First-principles data

r2SCAN+rVV10 run on LiRh8CuIn10 in #83, (100) face finished: work function φ = 3.9 eV
r2SCAN run on CoMnMoN3 in #8 finished: density = 7.47 g cm⁻³, energy relative to competing phases = 36 meV/atom, E_coh = 5.06 eV/atom, Fermi-level density of states = 0.11 per eV per atom
r2SCAN run on BaCaSc6Au8Ge8 in #143 finished: formation energy per atom = -0.7 eV/atom
r2SCAN run on HfTaB3 in #63, (111) face finished: work function φ = 4.0 eV
r2SCAN run on CoNbO4 in #13 finished: net magnetic moment μ = 0.0 Bohr magnetons per atom
r2SCAN+U+rVV10 run on MoSiO5 in #85 finished: formation energy per atom = -2.3 eV/atom
r2SCAN run on Na3HI2 in #63 finished: formation energy per atom = -1.0 eV/atom
r2SCAN+rVV10 run on NiTiF8 in #62 finished: rigidity modulus = 22 GPa, elastic modulus = 57 GPa